Simulation summary

| Crystal | Symmetry | Case | Theory | Remark | Density of states within about 0.2 eV of the Fermi level [states/eV per atom] |
|---|---|---|---|---|---|
| W$_{4}$Mo$_{3}$(001) surface | I4/mmm | slab thickness = 11.0 Å | PBEsol | doubtful | 0.859 |
| TaMoN$_{2}$(10$\bar{1}$0) surface | P$\bar{3}$m1 | slab thickness = 9.9 Å | PBEsol | - | 0.391 |